compound  space group  system  functional  remark  result
reaction MoO2(acac)2* + O* → MoO2(acac)* + CH3C(O)2CHC(CH3)O* on Mo(111)  -  acac: acetylacetonate  RPBE//rev-vdW-DF2  the saddle is only one stage's, and another may be higher; the barrier may be too low, as DFT didn't follow the whole path; DFT didn't follow the whole path  barrier height from the separately adsorbed reactants 0.99 eV
silicon-I  -  Al on a lattice site neighboring the Fe interstitial, lowest formation energy configuration for each q  r2SCAN meta-GGA  -  min eig(Pij), elastic dipole tensor, q = +1, EF − E_VBM = 0 (positive for expansion) 3.6 eV; intermediate principal value of the elastic dipole tensor (positive = expansive) for charge state +1, Fermi level at the VBM 5.3 eV; elastic dipole tensor, max. principal value (q = +1, EF at VBM, > 0 for expansion) 7.4 eV
free-standing (110) slab of tetragonal (P42/nmc) HfO2 with 6 cation layers  -  indexed with a = 3.6 Å, b = 3.6 Å, c = 5.2 Å, coverage of 1 HCl per 26 Å² on each surface  r²SCAN+rVV10  not checked against measurements; the film left that phase as it relaxed, and what it became depends on the search  expansion (+) or contraction (−) of the 1–2 cation layer spacing relative to bulk (numbering starts at the outermost layer, both faces averaged) 3.2 %; expansion (+) or contraction (−) of the 2–3 cation layer spacing relative to bulk (numbering starts at the outermost layer, both faces averaged) 4.1 %; expansion (+) or contraction (−) of the 3–4 cation layer spacing relative to bulk (numbering starts at the outermost layer, both faces averaged) 3.9 %
InGaZnO4 in the amorphous phase  -  Ga atom (neighbours O at 1.91, 1.93, 2.05, 2.07 and 2.13 Å; H at 1.62 Å; nearest metal In at 2.97 Å; 1.62 Å from the defect) at an O vacancy holding one H (charge -1; as H on metal; the missing O was bonded to 3 In and 1 Ga; nearest metals In at 1.6 Å, In at 1.8 Å, In at 2.2 Å, Zn at 3.5 Å and Ga at 3.6 Å)  HSE06 on r²SCAN geometries  such values missed their lab check; a learned potential made the glass; metals trap two of the electrons, and in HSE06 such forms are almost never as stable as charge +1; the sign means little, as η is near 1  ⁷¹Ga C_Q 19.5 MHz; electric field gradient asymmetry parameter 0.94
breakdown of CCHCHCHC already adsorbed on Al/Sc-terminated Al3Sc(111) into CHCHCHC* and adsorbed C  -  -  r²SCAN+rVV10//rev-vdW-DF2  the same calculation in rev-vdW-DF2 missed its lab check  reaction barrier measured from the adsorbed reactant 1.24 eV
Y,Ga-codoped m-Hf0.5Zr0.5O2 (P21/c), 6.25% Y and 6.25% Ga per cation site, compensating V_O on 3.12% of O sites  -  fully relaxed Hf14Zr14Y2Ga2O62 supercell, one special quasi-random structure  r2SCAN meta-GGA  -  orientationally averaged static dielectric constant, clamped cell 19.1; minimum principal static dielectric constant (clamped, constant strain) 16.2; second-largest principal static permittivity at constant strain 20.3; largest principal static εr at constant strain 20.8
product complex of the gas-phase silylation Ta(N(CH3)2)5 + SiH4 → Ta(N(CH3)2)4(SiH3) + HN(CH3)2  -  S = 0  ωB97X-D3(BJ)  -  interatomic distance R(Ta-N) for the bond cleaved during the reaction 2.47 angstrom; Mayer bond order of the Ta–N bond broken in the reaction 0.34; interatomic distance R(H-Si) for the bond cleaved during the reaction 4.18 angstrom; Mayer bond order of the H–Si bond broken in the reaction 0.00; Ta-Si bond distance (bond that forms during the reaction) 2.70 angstrom; MBO of the Ta–Si bond that forms in the reaction 0.90
Ni(dmap) adsorbed on Ni-terminated δ-Ni2Si(100) (axes b < a < c)  -  dmap: 1-dimethylamino-2-propoxide  rev-vdW-DF2  -  sum of net atomic Bader charges over the adsorbate -0.64 e; ΔΦ (after minus before adsorption) at one adsorbate per 1.05 nm² -1.29 eV; upper end of the adsorbate's harmonic vibrational spectrum 3038 cm⁻¹
polar Pca2₁ ZrO2 with cation-site fractions of 6.25% Y and 6.25% Ta  -  unstressed, one Zr28Y2Ta2O64 SQS, uniform polarization inversion, SA-type oxygen displacement across the cation planes, Pbcm structure on the path  r²SCAN+rVV10  not checked against measurements  ferroelectric switching energy barrier 126.5 meV per formula unit; E_reversed − E_initial (dopants fixed in place) -0.2 meV per formula unit; c-axis spontaneous polarization, half the polarization change on switching 66.8 μC/cm2
non-crystalline In–Ga–Zn oxide with [In]:[Ga]:[Zn] = 1:1:4  -  O atom (bonded to 1 In, 1 Ga and 2 Zn; 3.69 Å from the defect) at interstitial H (charge -1; as a hydroxyl; nearest metals Zn at 2.3 Å, In at 2.6 Å, Ga at 2.7 Å, In at 2.8 Å and Ga at 2.8 Å)  HSE06 on r²SCAN geometries  such values missed their lab check; a learned potential made the glass; it may ionize in a larger cell; metals trap two of the electrons, and in HSE06 such forms are almost never as stable as charge +1  oxygen-17 quadrupolar coupling C_Q -1.90 MHz
beta-Si3N4  P63/m  interstitial O, charge -1, spin 1/2, about Cs symmetry, nucleus: N with 3 Si at 1.73 to 1.74 Å, 2.94 Å from the atom with the most spin, mean of 2 alike  r²SCAN on HSE06 geometries  this charge is never the stable one; in a test radical the isotropic part was over 25% off the all-electron value  isotropic ¹⁴N hfcc -1.09 MHz; b(¹⁴N) in A∥ = a + 2b 0.18 MHz
single gas-phase pair of neutral Ni and Os atoms  -  lowest electronic state found, head-on collision, vs. center-of-mass energy  scalar-relativistic r²SCAN  not checked against measurements  classical turning point at 300 eV 0.857 angstrom; classical turning point at 1000 eV 0.649 angstrom; classical turning point at 3000 eV 0.4754 angstrom